[sX-LDA] orthorhombic MgSn7O8 (space group #38), freestanding sheet, 2 ML: computed electronic band gap = 1.86 eV
[r2SCAN+SOC] BaPt3 (space group R-3m), (11-20) surface, 6.8 Å film (remark: doubtful: it includes the strain energy of another functional's geometry): surface formation energy = 1.38 J/m²
[DFT-PBEsol] trigonal Cr2Ti3NbN6 (space group #156), neutral interstitial O atom (O_{i}), 48-site supercell, all Δμ = 0 relative to the elemental phases: formation enthalpy = 2.34 eV
[r2SCAN+D3(BJ)] monoclinic Sn3PtS5Te3 (space group #8), neutral S monovacancy (V_{S}) (site 5 of 5), 24-site supercell, all Δμ = 0 relative to the elemental phases (remark: doubtful: it includes the strain energy of another functional's geometry): formation enthalpy = 1.53 eV
[HISS] cubic NbWMo2 (1 1 0) (space group #216), 6.7 Å slab: computed electronic band gap = 0.00 eV
[PET-OMAD-S (machine-learned potential)] YCuSi (space group P63/mmc), neutral Y interstitial, 24-atom cell, from the pure elements: formation enthalpy = 2.88 eV
[DFT-HSE06] tetragonal BaRh2B2 (1 0 1) (space group #139), 3.7 Å slab (remark: doubtful: it includes the strain energy of another functional's geometry): surface formation energy = 1.42 J/m²
[DFT-r2SCAN] tetragonal Nb14VSn (space group #123), neutral Nb monovacancy (v_{Nb}) (site 2 of 5), 32-site supercell: average outward movement of the atoms coordinating the defect site = -0.143 Å, displacement d_max of the most displaced host atom = 0.186 Å